PET-MAD-S 1.6 (machine-learned potential) predicts that SrLaCdIn (F-43m) has a lowest optical-branch frequency at the BZ center (negative for an imaginary mode) of 61.37 cm⁻¹.
r2SCAN gives monoclinic hafnium tantalum vanadium carbide (Hf₂TaV₃C₄) (C2) a DOS near EF (about ±0.4 eV) of 0.355 states/eV per atom, a maximum phonon frequency at Γ (simulation cell) of 771.1 cm⁻¹ and a mixing energy relative to HfV₂C₂ and HfTa₂C₂ in the Immm structure of 20.52 meV atom⁻¹.
r2SCAN predicts that tetragonal intermetallic VPd₇ (I4/mmm) (+1% uniaxial deformation along [110]) has a lowest optical-branch frequency at the BZ center (negative for an imaginary mode) of 96.42 cm⁻¹.
r2SCAN+SOC gives trigonal indium gallium aluminum nitride (In₃Ga₂AlN₆) (P3m1) a calculated smallest direct gap of 0.569 eV.
HSE06 predicts that tetragonal intermetallic Nb₂Pt₃ (I4/mmm) has an average volume per atom of 16.4 Å³/atom.
MS2 gives orthorhombic ordered Ga₀.₅Al₀.₅BAs₂ (Amm2) a calculated E_gap of 0.96 eV.
PBEsol gives monoclinic ordered K₀.₅Rb₁.₅PdO₂ (Cm) an ε(0) of 10.1.
PBEsol predicts that rhombohedral ordered In₀.₆Al₀.₄P₀.₄As₀.₆ (R3m) ((0001) biaxial strain, ε = -0.5%) has an E_strain of 0.540 meV atom⁻¹ and a ⟨σ∥⟩ (tension positive) of -0.699 GPa.
rSCAN gives WMoAl2 (Pm) (on the lattice of WMoNi2) a DOS near EF (about ±0.2 eV) of 0.418 states/eV per atom.
HSE06 gives rhombohedral indium gallium zinc oxide (R3m) (at p = 4 GPa) a calculated E_gap of 3.06 eV. When InGaZnO4 (R-3m) at ambient pressure is measured, the band gap is 3.5 eV (single crystal).
HSE06 predicts that Y4TiAl5 (P4/mmm) has a ΔEf of -0.46 eV atom⁻¹.
PBEsol gives rhombohedral strontium bismuth zirconium oxide (SrBi₂ZrO₆) (R3) (at p = 2 GPa) (remark: without LO-TO splitting) an ω_max(Γ) of 613 cm⁻¹.
r2SCAN gives rhombohedral ordered W₀.₅Mo₀.₅O₂ (R3m) a directionally averaged hole effective mass (harmonic mean) of 0.477 m_0.
PBEsol predicts that tetragonal ordered Hf₀.₅Ti₀.₅IrCuGa (P4̄m2) has a DOS near EF (about ±0.2 eV) of 0.677 states/eV per atom, a Voigt–Reuss–Hill shear modulus of 31.72 GPa, a Young's modulus E in the Hill approximation of 90.18 GPa, a C11 of 262.0 GPa, a C12 of 122.8 GPa and a C13 of 188.7 GPa.
HSE06 predicts that triclinic intermetallic Ta₁₀NiIr (P1̄) has a ΔEf of -0.20 eV atom⁻¹.
PET-OMAD-S (machine-learned potential) predicts that orthorhombic Cu2 S2 Se1 Si1 (Imm2) has a bulk modulus K of 83 GPa.
PBEsol predicts that tetragonal intermetallic TaRhRu₂ (I4̄m2) (fixed TaRhCu₂ cell) has a ρ0λ within the basal plane of 6.298 10⁻¹⁶ Ω m² and a ρ0λ along c of 6.869 10⁻¹⁶ Ω m².
PBEsol predicts that trigonal cadmium mercury telluride (CdHg₂Te₃) (P3m1) has an average volume per atom of 34.4 Å³/atom.
PBEsol predicts that tetragonal Ac1 Ag1 H1 P1 (P4/nmm) (remark: without LO-TO splitting) has an ω_max(Γ) of 912 cm⁻¹.
LDA predicts that CsCl-type CoSi (Pm-3m) (-1.5% biaxial strain in the (001) plane) has a net magnetization of 0.13 μB/atom.
r2SCAN predicts that rhombohedral Cd7 S2 Se2 Te3 (R3m) has a conduction-band effective mass of 0.10 m_0.
PBEsol gives TiTaWMo (Pm) a ν (Hill average) of 0.357, a vL (polycrystal) of 4.912 km/s, a S-wave velocity of the polycrystalline material of 2.318 km/s and a ΘD (elastic) of 308.0 K.
LDA gives cubic scandium nickel arsenide (ScNiAs) (F4̄3m) ((001) biaxial strain, ε = -1%) an average volume per atom of 15.2 Å³/atom.
MACE-MPA-0+D3(BJ) (machine-learned potential) gives orthorhombic lutetium sesquioxide (Pnma) a ΔEf of -3.85 eV atom⁻¹. In the lab, Lu2O3 (body-centred cubic, Ia-3) shows a formation enthalpy of -448.9 kcal/mol (298.15 K).